Calculated properties

ilmenite-type MgGeO$_{3}$ by PBEsol -> energy of formation -2.24 eV/atom; vs measured: MgGeO3 (phase not stated): formation enthalpy -1208.3 kJ/mol (298 K)
Mo$_{2}$SSe$_{3}$ (P3m1, trigonal) by PBE+D3(BJ) -> energy of formation -0.76 eV/atom